Calculations on gaseous SiF2Br (name: bromodifluorosilyl radical) with ωB97X-D3(BJ) yield a harm. freq. (mode 1/6, ascending) of 185 cm-1, a harm. freq. (mode 2/6, ascending) of 224 cm-1, a harm. freq. (mode 3/6, ascending) of 339 cm-1, a harm. freq. (mode 4/6, ascending) of 465 cm-1, a harm. freq. (mode 5/6, ascending) of 869 cm-1 and a harm. freq. (mode 6/6, ascending) of 940 cm-1.
Calculations on the Al_Ga-Fᵢ associate in GaN (charge +1, Cs symmetry, local vibrational mode: the 5th highest of 7, in a phonon gap) with DFT-r2SCAN (remark: its lab check passed, but had no case like this) yield a wave number within the harmonic approximation of 457 cm-1.
With DFT-PBEsol, we obtain for the band of the bend of OH bonded to Si (the 3rd highest in wavenumber of 3 such; 4 modes per cell) at the reacting site before the step O-H* + SiMe3Cl → O-SiMe3* + HCl on amorphous SiO2 with 4.1 OH per nm² (1.5 nm² cell) (remark: such values missed their lab check in r2SCAN+rVV10; one small patch, and a learned potential made the glass) a harmonic vibrational frequency (intensity-weighted average) of 854 cm-1.
Calculations on the Ba_Hf-N_O associate in monoclinic HfO₂ in P2₁/c (charge +3, at a 3-fold site of O, C1 symmetry, local vibrational mode: the 2nd highest of 2, mainly a stretch of O-N) with DFT-r2SCAN (remark: its lab check passed, but had no case like this) yield a wave number within the harmonic approximation of 1181 cm-1, a harmonic vibrational frequency with the defect's ¹⁴N replaced by ¹⁵N of 1158 cm-1 and a harmonic vibrational frequency with ¹⁸O substituted for ¹⁶O at an O site 1.28 Å from the defect N atom of 1155 cm-1.
Calculations on the band of the symmetric C-H stretch of CH3 bonded to C (3 modes per cell) at the reacting site after the step N-H* + Hf(NEtMe)4 → N-Hf(NEtMe)3* + HNEtMe on AlN(10-10), with one NH2 on each top Al and one H on each top N (0.9 nm² cell) with rev-vdW-DF2 (remark: the product may have lower forms) yield a harmonic vibrational frequency (intensity-weighted average) of 2937 cm-1.
With r2SCAN+rVV10, we obtain for the band of the antisymmetric C-H stretch of CH3 bonded to C (4 modes per cell) at the reacting site after the step O-H* + Hf(MeCp)2Me(OMe) → O-Hf(MeCp)2(OMe)* + CH4 on OH-terminated α-Al₂O₃(0001) with 15.3 bridging OH nm⁻² (cell area 1.4 nm²) (remark: such values missed their lab check in r2SCAN+rVV10; the product may have lower forms) a harmonic vibrational frequency (intensity-weighted average) of 3061 cm-1, a fundamental frequency in the Morse oscillator model of 2930 cm-1 and an ω_harm (D in place of H) of 2266 cm-1.
With rev-vdW-DF2, we obtain for the band of the bend of OH bonded to Si (one mode per cell) at the reacting site after the step O-H* + MoO2Cl2 → O-MoO2Cl* + HCl on Si(100)-2×1 saturated with one OH and one H per dimer (OH groups aligned on one side of the row) (cell area 1.2 nm²) (remark: the product may have lower forms) a wave number (harmonic) of 845 cm-1.
With rev-vdW-DF2, we obtain for the band of the Si-F stretch of F bonded to Si (mixed with the Si-N stretch of NH bonded to two Si; motion of the slab's own bonds; the higher in wavenumber of 2 such; 2 modes per cell) on amorphous Si3N4 with 4.3 F and 4.3 NH per nm² (cell area 1.2 nm²) (remark: such values missed their lab check in r2SCAN+rVV10; one small patch, and a learned potential made the glass) a harmonic vibrational frequency (intensity-weighted average) of 902 cm-1.
Calculations on the Na_Zn-Hᵢ associate in ZnO (charge 0, Cs symmetry, local vibrational mode: the 2nd highest of 4, a bend or wag of H across its bond to O) with DFT-r2SCAN yield a wave number within the harmonic approximation of 883 cm-1 and a harmonic vibrational frequency of the deuterated defect (H → D) of 641 cm-1.
Calculations on the band of the bend of GeH bonded to three Ge (8 modes per cell) on Ge(100)-2×1 saturated with one OH and one H per dimer (OH groups aligned on one side of the row) (cell area 1.3 nm²) with DFT-PBEsol yield a harmonic vibrational frequency (intensity-weighted average) of 519 cm-1.
Calculations on gaseous WOCl (name: chlorooxotungsten) with ωB97X-D3(BJ) yield a harm. freq. (mode 1/3, ascending) of 126 cm-1, a harm. freq. (mode 2/3, ascending) of 389 cm-1 and a harm. freq. (mode 3/3, ascending) of 1055 cm-1.
With ωB97X-D3(BJ), we obtain for gaseous SbOCl (name: chlorooxoantimony) a harm. freq. (mode 1/3, ascending) of 205 cm-1, a harm. freq. (mode 2/3, ascending) of 374 cm-1 and a harm. freq. (mode 3/3, ascending) of 935 cm-1.